Simulation summary

V2Pd3Au3 (No. 69); HSEsol (remark: doubtful: it includes the strain energy of another functional's geometry); energy of mixing ΔE_mix (reference states: VPd3 and VAu3, both in space group Pm-3m): -81.39 meV per atom